Computed values

compound & case & functional & DOS near E$_F$ (about ±0.4 eV) [states/eV per atom] \\
\hline
inverse perovskite InNSc$_3$ & Be at the In position (BeIn), 1 out of 8 & WC & 0.456 \\